Simulation summary

Within TASK, YSc2N3(100) (Cmcm) (5.7 Å film) is found to have a conduction band minimum below the vacuum level of 1.11 eV.